Hf6InBi (Pm-3, #200) / r2SCAN meta-GGA / bulk modulus: 111 GPa